DFT results

CdGa<sub>4</sub>Sb<sub>4</sub>S (No. 160) (temperature: 900, bands: hse06, doping: 19) was studied in Boltzmann transport in two models of scattering (r2SCAN's bands fitted to HSE06's, with spin-orbit coupling), where its two-signed Seebeck coefficient at 900 K equals -96 μV/K.